product complex of the gas-phase protolysis Ru(Me-amd)2(CO)2 + HI → Ru(Me-amd)I(CO)2 + HMe-amd, singlet; HMe-amd: N,N'-dimethylacetamidine, Me-amd: N,N'-dimethylacetamidinate
functional: ωB97X-D3(BJ)
Ru–N distance (bond broken in the reaction): 2.17 angstrom
Ru-N Mayer bond order (bond broken by the reaction): 0.38
H–I distance (bond broken in the reaction): 2.51 angstrom
H-I Mayer bond order (bond broken by the reaction): 0.13
Ru-I bond distance (bond that forms during the reaction): 2.70 angstrom
Mayer bond order (MBO) of the Ru–I bond created during the reaction: 0.82